Simulation summary

aqueous [Pt(CH2N5)2(H2O)2], square planar, singlet, ligand bound by 2 ring N; ligand, in any protonation state: 5-aminotetrazolate | B3LYP-D4/C-PCM with no outer waters | shortest bond length from Pt to the ligand's ring N: 1.993 Å | longest bond length from Pt to the ligand's ring N: 2.011 Å | Pt–OH2 bond length: 2.083 Å
amorphous indium-zinc oxide (5:1 In:Zn), O atom (neighbours In at 2.09 Å (which has 5 O), In at 2.13 Å (5 O), In at 2.20 Å (6 O), In at 2.28 Å (5 O)), pristine structure from quench run 2, 1 eV line broadening, absolute energy scale set by the measured peak of ZnO | r²SCAN with a full core hole (remark: such values missed their lab check; a learned potential made the glass) | O K-edge XANES onset energy at σ = 0.25 Mb: 531.36 eV | spectral centroid E$_{c}$ of the oxygen K-edge absorption in the range 528 to 548 eV: 538.41 eV | E$_{peak}$ (O K-edge XAS, peak 1 of 2): 532.9 eV | energy of the 2nd of 2 maxima in the oxygen K-edge X-ray absorption spectrum: 539.2 eV
Si$_{3}$Ge (P-4m2) doped with beryllium to 7.5×10²⁰ cm⁻³ (6.25% of the germanium sites), chemically ordered alloy, periodic neutral impurities, r2SCAN lattice of the undoped host | r2SCAN (remark: not checked against measurements) | spin-orbit-induced change in the band-filling energy E$_{v}$ − E$_{F}$ of the undoped host at equivalent rigid-band hole doping: 0.037 eV
interstitial O near the interface of Al2O3 on Ge(001), 0.6 Å into the Ge from interface 2, the lower (001) face of Ge against Al2O3, bonded to 2 Ge at charge 0, bonded to 1 Al + 2 Ge at charge -2, Fermi level at the VBM of Ge, against O2 molecules | r2SCAN (remark: one site in one model; not checked against measurements) | formation energy for a defect charge of -2: -1.43 eV
gaseous CrF, name: chromium monofluoride | binary-encounter-Bethe (BEB) theory on G0W0 levels//ωB97X-D3(BJ) (remark: not checked against measurements) | 50 eV total electron ionisation (EI) cross-section: 5.21 Å² | 70 eV total electron ionisation (EI) cross-section: 5.71 Å² | 100 eV total electron ionisation (EI) cross-section: 5.86 Å² | 200 eV total electron ionisation (EI) cross-section: 5.19 Å² | 500 eV total electron ionisation (EI) cross-section: 3.39 Å² | 1000 eV total electron ionisation (EI) cross-section: 2.15 Å²
free-standing (101) slab of tetragonal (P42/nmc) ZrO$_{2}$ with 6 cation layers, indexed on a 3.6 × 3.6 × 5.2 Å cell, with 2 H2O taken up on each face, doped with 2 N for O and 1 O vacancy per 45 Å² cell, dopants in the middle layers | r²SCAN+rVV10 (remark: not checked against measurements) | N solution energy E$_{sol}$ (NH$_{3}$ as source, H$_{2}$O as by-product): 3.016 eV per N
(0001)-oriented beta-Si$_{3}$N$_{4}$ with 6.0 NH$_{2}$ plus 6.0 NH per nm² of surface, one impact of a neutral 25 eV Ar atom, incident along the normal, on a line that passes 1.55 Å from H 0.1 Å above the top and 0.40 Å from H 0.8 Å below the top, slab at 0 K, depths below the host's highest atom, negative above it | r²SCAN molecular dynamics (remark: one trajectory, not a mean) | change in potential energy ΔU at t = 228 fs: 5.78 eV
Sb/N co-substituted rutile TiO$_{2}$ (1 Ti-site Sb and 1 O-site N per 16 f.u.), putative ground state (lowest found), stress-free, Fmm2, ideal rutile cell axes a ≤ b, single domain at 0 K, constant-strain (clamped) response | r²SCAN+rVV10 with PBEsol's Born charges and ε∞ (remark: this method missed its lab check; a very soft mode makes the permittivity uncertain along one axis; functionals disagree on whether it's polar; the cell is polar, so this may be a frozen ferroelectric's response; undoped rutile TiO2 comes out much too soft) | average static dielectric constant: 462 | static ε$_{r}$ (E ∥ a): 205 | static dielectric constant along b: 205 | static permittivity parallel to the c axis: 980
glassy Al$_{3}$O$_{3}$N, reaction Al-O + NH3 → Al-NH2 + H-O of one molecule with one Al-O bond, one typical site, r(Al–O) = 1.98 Å, CN of attacked Al = 3 O + 2 N, CN of leaving O = 3 Al, θ(Al–O–Al) = 88°, 123° from the reacting bond | rev-vdW-DF2 on r²SCAN+rVV10 geometries (remark: the same calculation in r2SCAN+rVV10 missed its lab check on reaction energies; a learned potential made the glass; other bonds change too; the search is unsure in glasses with a metal) | energy change on reaction, starting from the free gas and the gas-free glass (negative when favoured): 2.57 eV
beta-Ga$_{2}$O$_{3}$, carbon on the oxygen site adjacent to lithium on the gallium site, charge +2, at a 6-fold site of Ga, 3-fold site of O and a 4-fold site of O, C1 symmetry | PBEsol at r²SCAN's lattice (remark: the structure may be metastable in r2SCAN) | interatomic distance d_C–O from the defect C, averaged over 2 adjacent O atoms: 1.294 Å | interatomic distance d_Li–O from the defect Li, averaged over 2 adjacent O atoms: 1.841 Å
cleavage of Si-O in Si(OH)$_{3}$-OB(OH)$_{2}$ (cluster model for borosilicate glass) by HF$_{2}$⁻/NH$_{4}$⁺ in aqueous media, associative mechanism, 3 additional explicit waters, preformed etchant complex at 1 mol/L | ωB97M-V/C-PCM//B3LYP-D4 (remark: this method missed its lab check) | reactant-complex free energy at 25 °C, referenced to the free reactants: 8.5 kJ mol⁻¹ | first transition-state free energy referenced to the reactants at infinite separation (silicon–fluorine bond formation, 25 °C): 32.5 kJ mol⁻¹ | ΔG of the first intermediate (adduct) vs. separated reactants at 25 °C: 24.0 kJ mol⁻¹ | G(TS2, 2 H transfers) − G(separated reactants) at 25 °C: 39.9 kJ mol⁻¹ | Gibbs free energy of the second intermediate (adduct) relative to the separated reactants at 25 °C: 31.1 kJ mol⁻¹ | Gibbs free energy of TS3 (Si-O bond cleavage) relative to the separated reactants at 25 °C: 32.8 kJ mol⁻¹
amorphous gallium-zinc oxide (1:2 Ga:Zn), O atom (neighbours Zn at 1.91 Å (which has 4 O), Zn at 1.96 Å (3 O), Zn at 2.00 Å (4 O), Zn at 2.14 Å (4 O); 2.91 Å from the defect) at an O vacancy (charge +2; the missing O was bonded to 3 Zn; nearest metals Zn at 1.8 Å, Zn at 1.9 Å, Ga at 3.0 Å, Ga at 3.1 Å and Ga at 3.2 Å) | LAK with a full core hole on r²SCAN geometries (remark: such values missed their lab check; a learned potential made the glass; includes a lasting rearrangement of the glass) | ΔE$_{onset}$ (O K-edge XAS, relative to the same atom without the defect): 0.38 eV | ΔE$_{centroid}$ (O K-edge XAS, relative to the same atom without the defect): 0.22 eV